With HSE06 on r²SCAN geometries, we obtain for an O atom (neighbours Zn at 1.87 Å (which has 3 O), Zn at 1.95 Å (4 O), Ga at 2.04 Å (3 O); 2.96 Å from the defect) at an O vacancy (charge 0; the missing O was bonded to 1 In and 2 Ga; nearest metals Ga at 1.5 Å, In at 1.9 Å, Ga at 2.7 Å, Zn at 3.2 Å and Zn at 3.3 Å) in reduced-density amorphous InGaZnO₄ (ρ = 4.75 g cm⁻³) (remark: such values missed their lab check; a learned potential made the glass) a nuclear quadrupole coupling constant C_Q of ¹⁷O of 3.34 MHz and a η_Q of 0.61.